Calculated properties

We ran PBEsol on Cd1 Ti2 (I4/mmm, tetragonal) and found that its resistivity at 300 K is 36.0 μΩ cm.
When CsCl-type RhMg (Pm-3m, cubic) is calculated with r²SCAN, the resistivity at 300 K is 4.3 μΩ cm.